First-principles data

Task: estimate the CCSD(T)//ωB97X-D3(BJ) result for the gas-phase ion-pair formation e⁻ + ZnH(NHtBu) → Zn(NHtBu)⁺ + H⁻ + e⁻ (remark: not checked against measurements).
Answer: thermodynamic threshold energy at 0 K 10.09 eV

Task: estimate the PBE0-D3(BJ)//ωB97X-D3(BJ) result for the gas-phase dissociative electron attachment e⁻ + GeCl3(hfac) → GeCl2(hfac) + Cl⁻ (hfac: hexafluoroacetylacetonato) (remark: not checked against measurements).
Answer: thermodynamic threshold energy at 0 K -0.72 eV

Task: estimate the B2GP-PLYP-D3(BJ)//ωB97X-D3(BJ) result for the gas-phase dissociative electron attachment e⁻ + SePh2 → SePh⁻ + Ph (remark: not checked against measurements).
Answer: thermodynamic threshold energy at 0 K 0.93 eV

Task: estimate the ωB97M-V//ωB97X-D3(BJ) result for the gas-phase dissociative ionization e⁻ + TiPh(OMe)3 → TiPh(OMe)2 + OCH3⁺ (rearranged) + 2 e⁻ (remark: not checked against measurements).
Answer: thermodynamic threshold energy at 0 K 11.29 eV

Task: estimate the B2GP-PLYP-D3(BJ)//ωB97X-D3(BJ) result for the gas-phase dissociative ionization e⁻ + Cr(C2H4)(CO)5 → Cr(CO)5⁺ + C2H4 + 2 e⁻ (remark: not checked against measurements; the double hybrid and the other functionals disagree; a ground state's spin is unsure).
Answer: thermodynamic threshold energy at 0 K 10.23 eV

Q: What does B2GP-PLYP-D3(BJ)//ωB97X-D3(BJ) give for the gas-phase ion-pair formation e⁻ + MoF5(hmds) → MoF5⁻ + hmds⁺ (rearranged) + e⁻ (hmds: bis(trimethylsilyl)amido) (remark: not checked against measurements)?
A: The thermodynamic threshold energy at 0 K is 5.17 eV.

Q: What does B2GP-PLYP-D3(BJ)//ωB97X-D3(BJ) give for the gas-phase ion-pair formation e⁻ + V(NtBu)Br3 → V(NtBu)Br2⁺ + Br⁻ + e⁻ (remark: not checked against measurements)?
A: The thermodynamic threshold energy at 0 K is 8.07 eV.

Task: estimate the CCSD(T)//ωB97X-D3(BJ) result for the gas-phase ion-pair formation e⁻ + TaCl4(OH) → TaCl3(OH)⁺ + Cl⁻ + e⁻ (remark: not checked against measurements).
Answer: thermodynamic threshold energy at 0 K 6.98 eV

Q: What does ωB97M-V//ωB97X-D3(BJ) give for the gas-phase dissociative electron attachment e⁻ + PMe2(NiPr2) → PMe2 + NiPr2⁻ (remark: not checked against measurements)?
A: The thermodynamic threshold energy at 0 K is 2.24 eV.

Task: estimate the CCSD(T)//ωB97X-D3(BJ) result for the gas-phase ion-pair formation e⁻ + MgH(NMe2) → MgH⁻ + NMe2⁺ (rearranged) + e⁻ (remark: not checked against measurements).
Answer: thermodynamic threshold energy at 0 K 7.89 eV

Task: estimate the CCSD(T)//ωB97X-D3(BJ) result for the gas-phase dissociative electron attachment e⁻ + FeI2(CO)2 → FeI(CO)2 + I⁻ (remark: not checked against measurements; a ground state's spin is unsure).
Answer: thermodynamic threshold energy at 0 K -0.80 eV

Task: estimate the PBE0-D3(BJ)//ωB97X-D3(BJ) result for the gas-phase dissociative ionization e⁻ + Ti(OMe)3(SMe) → Ti(OMe)3 + SMe⁺ (rearranged) + 2 e⁻ (remark: not checked against measurements).
Answer: thermodynamic threshold energy at 0 K 10.82 eV

Q: What does ωB97M-V//ωB97X-D3(BJ) give for the gas-phase dissociative electron attachment e⁻ + S(NHMe)(NEtMe) → S(NHMe) + NEtMe⁻ (remark: not checked against measurements)?
A: The thermodynamic threshold energy at 0 K is 1.54 eV.

Task: estimate the CCSD(T)//ωB97X-D3(BJ) result for the gas-phase dissociative ionization e⁻ + ZrF4(NCMe) → ZrF3(NCMe) + F⁺ + 2 e⁻ (NCMe: acetonitrile) (remark: not checked against measurements).
Answer: thermodynamic threshold energy at 0 K 23.79 eV

Task: estimate the ωB97M-V//ωB97X-D3(BJ) result for the gas-phase dissociative ionization e⁻ + Ni(vtms)(CO)3 → Ni(CO)3 + SiMe3(vinyl)⁺ + 2 e⁻ (vtms: vinyltrimethylsilane) (remark: not checked against measurements; the double hybrid and the other functionals disagree).
Answer: thermodynamic threshold energy at 0 K 9.84 eV

Task: estimate the ωB97M-V//ωB97X-D3(BJ) result for the gas-phase dissociative ionization e⁻ + Hf(NHMe)(NMe2)3 → Hf(NMe2)3 + NHMe⁺ (rearranged) + 2 e⁻ (remark: not checked against measurements).
Answer: thermodynamic threshold energy at 0 K 10.30 eV

Task: estimate the ωB97M-V//ωB97X-D3(BJ) result for the gas-phase dissociative electron attachment e⁻ + MgCpPh → MgCp⁻ + Ph (remark: not checked against measurements).
Answer: thermodynamic threshold energy at 0 K 2.22 eV

Q: What does r2SCAN-D4//ωB97X-D3(BJ) give for the gas-phase ion-pair formation e⁻ + Mn(iPr-amd)2 → Mn(iPr-amd)⁺ + iPr-amd⁻ + e⁻ (iPr-amd: N,N'-diisopropylacetamidinato) (remark: not checked against measurements)?
A: The thermodynamic threshold energy at 0 K is 7.93 eV.

Q: What does CCSD(T)//ωB97X-D3(BJ) give for the gas-phase dissociative electron attachment e⁻ + TaCl4(NH2) → TaCl3(NH2) + Cl⁻ (remark: not checked against measurements)?
A: The thermodynamic threshold energy at 0 K is 0.41 eV.

Task: estimate the CCSD(T)//ωB97X-D3(BJ) result for the Cl-loss channel forming PtCl(CO)2⁻ in DEA to gaseous PtCl2(CO)2 (remark: not checked against measurements).
Answer: thermodynamic threshold energy at 0 K 0.22 eV

Q: What does ωB97M-V//ωB97X-D3(BJ) give for the gas-phase dissociative ionization e⁻ + GeF(hmds) → Ge(hmds) + F⁺ + 2 e⁻ (hmds: bis(trimethylsilyl)amido) (remark: not checked against measurements)?
A: The thermodynamic threshold energy at 0 K is 23.01 eV.

Q: What does B2GP-PLYP-D3(BJ)//ωB97X-D3(BJ) give for the gas-phase ion-pair formation e⁻ + Se(OH)(OtBu) → Se(OH)⁻ + OtBu⁺ (rearranged) + e⁻ (remark: not checked against measurements)?
A: The thermodynamic threshold energy at 0 K is 6.65 eV.

Q: What does r2SCAN-D4//ωB97X-D3(BJ) give for the gas-phase dissociative electron attachment e⁻ + PtMe3(NH2) → PtMe3⁻ + NH2 (remark: not checked against measurements)?
A: The thermodynamic threshold energy at 0 K is 0.71 eV.

Task: estimate the PBE0-D3(BJ)//ωB97X-D3(BJ) result for the gas-phase dissociative electron attachment e⁻ + VHEt3 → VHEt2 + C2H5⁻ (remark: not checked against measurements).
Answer: thermodynamic threshold energy at 0 K 2.11 eV

Q: What does CCSD(T)//ωB97X-D3(BJ) give for the gas-phase dissociative ionization e⁻ + SbCl2(NEtMe) → SbCl(NEtMe)⁺ + Cl + 2 e⁻ (remark: not checked against measurements)?
A: The thermodynamic threshold energy at 0 K is 10.13 eV.

Q: What does ωB97M-V//ωB97X-D3(BJ) give for the gas-phase ion-pair formation e⁻ + NbF4(NHtBu) → NbF4⁻ + NHtBu⁺ (rearranged) + e⁻ (remark: not checked against measurements)?
A: The thermodynamic threshold energy at 0 K is 6.52 eV.

Q: What does B2GP-PLYP-D3(BJ)//ωB97X-D3(BJ) give for electron ionization of gaseous V(NCO)4 with neutral loss of V(NCO)3 to leave NCO⁺ and 2 free electrons (remark: not checked against measurements; a structure keeps a stray imaginary mode)?
A: The thermodynamic threshold energy at 0 K is 15.29 eV.

Q: What does ωB97M-V//ωB97X-D3(BJ) give for the gas-phase dissociative electron attachment e⁻ + Hf(NMe2)3(OSiH3) → Hf(NMe2)3⁻ + SiH3O (remark: not checked against measurements)?
A: The thermodynamic threshold energy at 0 K is 6.10 eV.

Q: What does B2GP-PLYP-D3(BJ)//ωB97X-D3(BJ) give for the gas-phase dissociative electron attachment e⁻ + GeMe3(dmp) → GeMe3 + dmp⁻ (dmp: 3-dimethylaminopropyl) (remark: not checked against measurements)?
A: The thermodynamic threshold energy at 0 K is 3.39 eV.

Q: What does PBE0-D3(BJ)//ωB97X-D3(BJ) give for the gas-phase ion-pair formation e⁻ + Se(SMe)2 → Se(SMe)⁻ + SMe⁺ (rearranged) + e⁻ (remark: not checked against measurements)?
A: The thermodynamic threshold energy at 0 K is 8.40 eV.

Q: What does B2GP-PLYP-D3(BJ)//ωB97X-D3(BJ) give for the gas-phase dissociative electron attachment e⁻ + BCl2(hmds) → BCl(hmds) + Cl⁻ (hmds: bis(trimethylsilyl)amido) (remark: not checked against measurements)?
A: The thermodynamic threshold energy at 0 K is 1.37 eV.

Q: What does r2SCAN-D4//ωB97X-D3(BJ) give for the gas-phase dissociative electron attachment e⁻ + AsH(OiPr)2 → AsH(OiPr)⁻ + OiPr (remark: not checked against measurements)?
A: The thermodynamic threshold energy at 0 K is 1.98 eV.